Simulation summary

monoclinic SnY₆P₂Se₃ (C2/m) / DFT (r2SCAN) / plasma frequency: 3.64 eV / rms Fermi velocity: 6.24 ×10⁵ m/s / resistivity times mean free path: 24.6 ×10⁻¹⁶ Ω m² / lowest plasma frequency: 3.13 eV / highest plasma frequency: 3.87 eV / resistivity times mean free path along best axis: 20.7 ×10⁻¹⁶ Ω m²
Fe4Co2SnSi (P-4m2) / DFT (r2SCAN) / plasma frequency: 5.45 eV / rms Fermi velocity: 4.73 ×10⁵ m/s / resistivity times mean free path: 10.3 ×10⁻¹⁶ Ω m² / lowest plasma frequency: 5.21 eV / highest plasma frequency: 5.56 eV / resistivity times mean free path along best axis: 9.88 ×10⁻¹⁶ Ω m²
rhombohedral ZnRhMgSr (R3m) / DFT (r2SCAN) / plasma frequency: 3.87 eV / rms Fermi velocity: 5.73 ×10⁵ m/s / resistivity times mean free path: 20.8 ×10⁻¹⁶ Ω m² / lowest plasma frequency: 2.60 eV / highest plasma frequency: 4.37 eV / resistivity times mean free path along best axis: 17.7 ×10⁻¹⁶ Ω m²
hexagonal Bi₂RuSc₃Y₃ (P6̄2m) / r²SCAN+rVV10 / plasma frequency: 1.87 eV / rms Fermi velocity: 2.11 ×10⁵ m/s / resistivity times mean free path: 32.3 ×10⁻¹⁶ Ω m² / lowest plasma frequency: 1.81 eV / highest plasma frequency: 1.98 eV / resistivity times mean free path along best axis: 27.0 ×10⁻¹⁶ Ω m²
tetragonal MgSc₂La₅ (I4mm) / DFT (r2SCAN) / plasma frequency: 2.50 eV / rms Fermi velocity: 2.85 ×10⁵ m/s / resistivity times mean free path: 24.3 ×10⁻¹⁶ Ω m² / lowest plasma frequency: 2.46 eV / highest plasma frequency: 2.51 eV / resistivity times mean free path along best axis: 23.9 ×10⁻¹⁶ Ω m²
tetragonal Co₂LaSb₂ (I4/mmm) / DFT (r2SCAN) / plasma frequency: 2.93 eV / rms Fermi velocity: 4.08 ×10⁵ m/s / resistivity times mean free path: 24.1 ×10⁻¹⁶ Ω m² / lowest plasma frequency: 2.81 eV / highest plasma frequency: 2.99 eV / resistivity times mean free path along best axis: 23.4 ×10⁻¹⁶ Ω m²
Ba2CaZn (P4/mmm) / DFT (r2SCAN) / plasma frequency: 3.14 eV / rms Fermi velocity: 3.96 ×10⁵ m/s / resistivity times mean free path: 20.8 ×10⁻¹⁶ Ω m² / lowest plasma frequency: 2.93 eV / highest plasma frequency: 3.24 eV / resistivity times mean free path along best axis: 19.3 ×10⁻¹⁶ Ω m²
monoclinic AlNi₂Sc₄Ge₄ (C2/m) / DFT (r2SCAN) / plasma frequency: 2.21 eV / rms Fermi velocity: 3.08 ×10⁵ m/s / resistivity times mean free path: 33.5 ×10⁻¹⁶ Ω m² / lowest plasma frequency: 1.53 eV / highest plasma frequency: 2.64 eV / resistivity times mean free path along best axis: 23.5 ×10⁻¹⁶ Ω m²
monoclinic RhCu₂SeS₂ (C2/m) / DFT (r2SCAN) / plasma frequency: 1.76 eV / rms Fermi velocity: 1.94 ×10⁵ m/s / resistivity times mean free path: 32.6 ×10⁻¹⁶ Ω m² / lowest plasma frequency: 0.84 eV / highest plasma frequency: 2.66 eV / resistivity times mean free path along best axis: 14.7 ×10⁻¹⁶ Ω m²
Ag2MgAsSe4 (I-4) / r²SCAN+rVV10 / plasma frequency: 1.72 eV / rms Fermi velocity: 2.38 ×10⁵ m/s / resistivity times mean free path: 40.7 ×10⁻¹⁶ Ω m² / lowest plasma frequency: 0.91 eV / highest plasma frequency: 2.01 eV / resistivity times mean free path along best axis: 30.4 ×10⁻¹⁶ Ω m²
monoclinic AgSr₂Si (P2₁/m) / DFT (r2SCAN) / plasma frequency: 2.35 eV / rms Fermi velocity: 3.17 ×10⁵ m/s / resistivity times mean free path: 30.1 ×10⁻¹⁶ Ω m² / lowest plasma frequency: 1.60 eV / highest plasma frequency: 2.98 eV / resistivity times mean free path along best axis: 19.8 ×10⁻¹⁶ Ω m²
Sr4RhCu3 (Pmm2) / DFT (r2SCAN) / plasma frequency: 3.12 eV / rms Fermi velocity: 4.14 ×10⁵ m/s / resistivity times mean free path: 23.3 ×10⁻¹⁶ Ω m² / lowest plasma frequency: 2.20 eV / highest plasma frequency: 3.94 eV / resistivity times mean free path along best axis: 15.2 ×10⁻¹⁶ Ω m²
trigonal NbTiCP (P3̄m1) / DFT (r2SCAN) / plasma frequency: 2.81 eV / rms Fermi velocity: 4.41 ×10⁵ m/s / resistivity times mean free path: 28.9 ×10⁻¹⁶ Ω m² / lowest plasma frequency: 2.76 eV / highest plasma frequency: 2.91 eV / resistivity times mean free path along best axis: 28.5 ×10⁻¹⁶ Ω m²
orthorhombic NiNb₂B₃ (Fmmm) / DFT (r2SCAN) / plasma frequency: 3.06 eV / rms Fermi velocity: 4.58 ×10⁵ m/s / resistivity times mean free path: 25.1 ×10⁻¹⁶ Ω m² / lowest plasma frequency: 2.80 eV / highest plasma frequency: 3.39 eV / resistivity times mean free path along best axis: 21.2 ×10⁻¹⁶ Ω m²
Ba2Pd2Ga (C2/c) / DFT (r2SCAN) / plasma frequency: 2.25 eV / rms Fermi velocity: 4.31 ×10⁵ m/s / resistivity times mean free path: 45.8 ×10⁻¹⁶ Ω m² / lowest plasma frequency: 1.51 eV / highest plasma frequency: 3.00 eV / resistivity times mean free path along best axis: 27.5 ×10⁻¹⁶ Ω m²
orthorhombic SnY₂Sb (Cmcm) / r²SCAN+rVV10 / plasma frequency: 2.62 eV / rms Fermi velocity: 4.62 ×10⁵ m/s / resistivity times mean free path: 36.0 ×10⁻¹⁶ Ω m² / lowest plasma frequency: 1.96 eV / highest plasma frequency: 3.47 eV / resistivity times mean free path along best axis: 19.8 ×10⁻¹⁶ Ω m²
Sc3MgHf2 (P4/mmm) / DFT (r2SCAN) / plasma frequency: 2.93 eV / rms Fermi velocity: 2.73 ×10⁵ m/s / resistivity times mean free path: 17.4 ×10⁻¹⁶ Ω m² / lowest plasma frequency: 1.72 eV / highest plasma frequency: 3.37 eV / resistivity times mean free path along best axis: 13.3 ×10⁻¹⁶ Ω m²
monoclinic Ga₃PtLa₃ (C2/m) / DFT (r2SCAN) / plasma frequency: 2.11 eV / rms Fermi velocity: 2.44 ×10⁵ m/s / resistivity times mean free path: 29.7 ×10⁻¹⁶ Ω m² / lowest plasma frequency: 1.80 eV / highest plasma frequency: 2.25 eV / resistivity times mean free path along best axis: 26.4 ×10⁻¹⁶ Ω m²
Zr2Ti2C3 (C2/m) / DFT (r2SCAN) / plasma frequency: 3.42 eV / rms Fermi velocity: 3.99 ×10⁵ m/s / resistivity times mean free path: 17.3 ×10⁻¹⁶ Ω m² / lowest plasma frequency: 2.16 eV / highest plasma frequency: 4.37 eV / resistivity times mean free path along best axis: 11.2 ×10⁻¹⁶ Ω m²
tetragonal Co₂LaSrSi₂ (P4mm) / DFT (r2SCAN) / plasma frequency: 2.04 eV / rms Fermi velocity: 2.40 ×10⁵ m/s / resistivity times mean free path: 30.4 ×10⁻¹⁶ Ω m² / lowest plasma frequency: 1.87 eV / highest plasma frequency: 2.11 eV / resistivity times mean free path along best axis: 28.0 ×10⁻¹⁶ Ω m²
rhombohedral Co₂Pr₅B₆ (R3̄m) / DFT (r2SCAN) / plasma frequency: 1.88 eV / rms Fermi velocity: 2.84 ×10⁵ m/s / resistivity times mean free path: 44.4 ×10⁻¹⁶ Ω m² / lowest plasma frequency: 0.95 eV / highest plasma frequency: 2.20 eV / resistivity times mean free path along best axis: 33.8 ×10⁻¹⁶ Ω m²
tetragonal Au₅Zr₄Mg (P4/mmm) / DFT (r2SCAN) / plasma frequency: 5.79 eV / rms Fermi velocity: 5.93 ×10⁵ m/s / resistivity times mean free path: 9.29 ×10⁻¹⁶ Ω m² / lowest plasma frequency: 4.90 eV / highest plasma frequency: 6.19 eV / resistivity times mean free path along best axis: 7.91 ×10⁻¹⁶ Ω m²
monoclinic Ga₅Ag₂Mg₁₂ (C2/m) / DFT (r2SCAN) / plasma frequency: 4.22 eV / rms Fermi velocity: 6.61 ×10⁵ m/s / resistivity times mean free path: 19.8 ×10⁻¹⁶ Ω m² / lowest plasma frequency: 3.59 eV / highest plasma frequency: 4.93 eV / resistivity times mean free path along best axis: 14.9 ×10⁻¹⁶ Ω m²
tetragonal W₃Si₄ (I4/mmm) / DFT (r2SCAN) / plasma frequency: 2.77 eV / rms Fermi velocity: 5.33 ×10⁵ m/s / resistivity times mean free path: 35.5 ×10⁻¹⁶ Ω m² / lowest plasma frequency: 2.65 eV / highest plasma frequency: 2.99 eV / resistivity times mean free path along best axis: 28.9 ×10⁻¹⁶ Ω m²